r2SCAN+rVV10 predicts that a free-standing HfO$_2$ slab (parent phase: tetragonal P42/nmc, orientation: (112), cation layers: 4) (3.6 x 3.6 x 5.2 Å reference cell for hkl, uncovered surfaces) (remark: not checked against measurements; the film left that phase as it relaxed, and what it became depends on the search) has a d_1,2 (cation layers numbered from the surface, mean of both surfaces) of 1.160 Å and a d_2,3 (cation layers numbered from the surface, mean of both surfaces) of 2.559 Å.
r²SCAN gives the C–P complex (C$_{Si}$–P$_{Si}$) in β-Si$_3$N$_4$ (charge -1, C1 symmetry, local vibrational mode: the 4th highest of 5, in a phonon gap) (remark: its lab check passed, but had no case like this) an ω$_{harm}$ of 784 cm^-1 and a harmonic LVM frequency (defect carbon as ¹³C instead of ¹²C) of 784 cm^-1.